Calculated properties

According to PET-MAD-S 1.6 (machine-learned potential), CdTlZr4C2 (space group P-6m2, No. 187) has a second-order elastic constant C44 of 31.86 GPa, a Poisson's ratio from the Hill-averaged bulk and shear moduli of 0.273, a polycrystalline longitudinal sound velocity of 4.652 km/s, a speed of sound (shear waves, polycrystal) of 2.599 km/s and an elastic Debye temperature θD of 325.7 K.
According to SevenNet-0 (machine-learned potential), Zr2AgNi3In2 (space group P-4m2) (remark: doubtful: it relaxed to a cell whose proportions differ from the given one's by over 8%) has a second-order elastic constant C44 of 30.59 GPa, a Poisson's ratio from the Hill-averaged bulk and shear moduli of 0.427, a polycrystalline longitudinal sound velocity of 4.303 km/s, a speed of sound (shear waves, polycrystal) of 1.534 km/s and an elastic Debye temperature θD of 202.7 K.
According to SevenNet-0 (machine-learned potential), Pt8Ir (space group I4/mmm, No. 139) has a second-order elastic constant C44 of 76.75 GPa, a Poisson's ratio from the Hill-averaged bulk and shear moduli of 0.412, a polycrystalline longitudinal sound velocity of 3.864 km/s, a speed of sound (shear waves, polycrystal) of 1.498 km/s and an elastic Debye temperature θD of 202.2 K.
According to SevenNet-0 (machine-learned potential), FeB2 (space group P6/mmm, No. 191) has a second-order elastic constant C44 of 27.05 GPa, a Poisson's ratio from the Hill-averaged bulk and shear moduli of 0.474, a polycrystalline longitudinal sound velocity of 6.636 km/s, a speed of sound (shear waves, polycrystal) of 1.478 km/s and an elastic Debye temperature θD of 260.6 K.